First-principles data

| Crystal | Case | Method | Remark | Most stable charge state over the full EF range of the a-InGaZnO4 bandgap [e] |
|---|---|---|---|---|
| oxygen vacancy (V_O) close to the interface between amorphous SiO2 and amorphous InGaZnO4 (model 2) | in the amorphous InGaZnO4, 3.2 Å away from interface 1 | TASK | one site in one model; shallow levels aren't counted; the defect moves or rebonds away from this site; a lower structure may be missing | 2 |
| substitutional Hf on an Ga site near the amorphous Al2O3/amorphous InGaZnO4 interface | a-InGaZnO4 side, 0.4 Å from interface 2, site with 5 O nearest neighbors | HISS | one site in one model; shallow levels aren't counted | 1 |
| W substituting for Ga, with F added, near the a-HfO2/a-InGaZnO4 interface | in the amorphous InGaZnO4, 1.4 Å away from interface 1 | TASK | one site in one model; shallow levels aren't counted; includes a wider rearrangement of the stack | 2 |